LDA run on BaNi4InO7 [F-43m, No. 216], tetrahedral spin order (remark: doubtful) finished: energy measured from the state obtained with initially parallel spins = 39.01 meV per Ni atom
revPBE0 run on LaNiO6Br [P312], spins 120° spiral (remark: doubtful: the k-mesh, or the interpolation on it, may be too coarse) finished: energy measured from the state obtained with initially parallel spins = -8.646 meV per Ni atom
PBEsol+SOC run on NiC2N2SeS [Cm, No. 8], moments aligned ↑↑↓ (remark: doubtful) finished: energy measured from the state obtained with initially parallel spins = 9.411 meV per Ni atom
mBEEF run on BaNiO2 [P3121, No. 152], moments aligned ↑↑↓ (remark: doubtful) finished: energy measured from the state obtained with initially parallel spins = 16.00 meV per Ni atom